First-principles data

At the r2SCAN level, rhombohedral B<sub>2</sub>O<sub>6</sub>SnTi (space group R-3, no. 148) shows an electron DOS effective mass of 12 m₀, a conduction-band effective DOS at 300 K of 1e+21 cm^-3, an energy distance from the lowest conduction band to the next of 0.01 eV, a m<sub>h</sub>* of 1.3 m₀, a hole density-of-states effective mass of 4.4 m₀ and a hole effective density of states (Nv) at 300 K of 2.3e+20 cm^-3.
According to r²SCAN+rVV10, monoclinic GeK<sub>2</sub>S<sub>2</sub>Se (space group C2/m, no. 12) has an electron DOS effective mass of 1.0 m₀, a conduction-band effective DOS at 300 K of 2.6e+19 cm^-3, an energy distance from the lowest conduction band to the next of 0.85 eV, a m<sub>h</sub>* of 1.8 m₀, a hole density-of-states effective mass of 1.9 m₀ and a hole effective density of states (Nv) at 300 K of 6.5e+19 cm^-3.
According to r²SCAN+U, monoclinic BrCe<sub>2</sub>LaO<sub>4</sub> (space group P2/m, no. 10) has an electron DOS effective mass of 0.40 m₀, a conduction-band effective DOS at 300 K of 6.4e+18 cm^-3, an energy distance to the next-lowest conduction band with the same spin orientation of 0.65 eV, an energy distance to the bottom of the conduction band of opposite spin of 0.19 eV, a m<sub>h</sub>* of 21 m₀ and a hole density-of-states effective mass of 11 m₀.
At the r2SCAN level, triclinic AgNp<sub>4</sub>O<sub>12</sub> (space group P-1, no. 2) shows an electron DOS effective mass of 3.0 m₀, a conduction-band effective DOS at 300 K of 1.3e+20 cm^-3, an energy distance to the next-lowest conduction band with the same spin orientation of 0.03 eV, an energy distance to the bottom of the conduction band of opposite spin of 0.04 eV, a m<sub>h</sub>* of 18 m₀ and a hole density-of-states effective mass of 9.5 m₀.
According to r2SCAN, rhombohedral B<sub>2</sub>InO<sub>6</sub>Y (space group R-3, no. 148) has an electron DOS effective mass of 0.61 m₀, a conduction-band effective DOS at 300 K of 1.2e+19 cm^-3, an energy distance from the lowest conduction band to the next of 2.00 eV, a m<sub>h</sub>* of 1.9 m₀, a hole density-of-states effective mass of 5.1 m₀ and a hole effective density of states (Nv) at 300 K of 2.9e+20 cm^-3.
According to r2SCAN, orthorhombic CO<sub>5</sub>Y<sub>2</sub> (space group Ama2, no. 40) has an electron DOS effective mass of 1.9 m₀, a conduction-band effective DOS at 300 K of 6.4e+19 cm^-3, an energy distance from the lowest conduction band to the next of 0.00 eV, a m<sub>h</sub>* of 2.8 m₀, a hole density-of-states effective mass of 7.2 m₀ and a hole effective density of states (Nv) at 300 K of 4.8e+20 cm^-3.
According to r²SCAN+rVV10, monoclinic Rb<sub>3</sub>S<sub>6</sub>SmTm<sub>2</sub> (space group C2/m, no. 12) has an electron DOS effective mass of 1.3 m₀, a conduction-band effective DOS at 300 K of 3.8e+19 cm^-3, an energy distance from the lowest conduction band to the next of 0.48 eV, a m<sub>h</sub>* of 0.90 m₀, a hole density-of-states effective mass of 1.7 m₀ and a hole effective density of states (Nv) at 300 K of 5.7e+19 cm^-3.
According to r²SCAN+rVV10, KMgAuSe2 (space group Cmme) has an electron DOS effective mass of 0.59 m₀, a conduction-band effective DOS at 300 K of 1.1e+19 cm^-3, an energy distance from the lowest conduction band to the next of 0.17 eV, a m<sub>h</sub>* of 0.90 m₀, a hole density-of-states effective mass of 2.0 m₀ and a hole effective density of states (Nv) at 300 K of 6.9e+19 cm^-3.